First-principles data

monoclinic Al<sub>5</sub>InSb<sub>4</sub>As<sub>2</sub> in No. 8 was studied in LDA, where its V/N equals 27.0 Å³/atom.
Within GGA-PBE, monoclinic HfTiRu<sub>2</sub>O<sub>8</sub> in No. 10 (+2.4% uniaxial strain along [100]) is found to have a total energy per atom referenced to zero strain of 2.296 meV per atom and a stress along the uniaxial loading direction (positive for tension) of 2.811 GPa.